| compound | symmetry | functional | computed band gap of a free layer [eV] |
|---|---|---|---|
| ZrO(CN₂) | Imm2 | rev-vdW-DF2 | 2.41 |